First-principles data

Crystal	Space group	Method	a-axis length [angstrom]	Cell length c [angstrom]	Mass density [g/cm3]	Mean nearest-neighbour distance [angstrom]
tetragonal GeSiS₄	I4̄	r2SCAN	5.621	8.842	2.722	2.150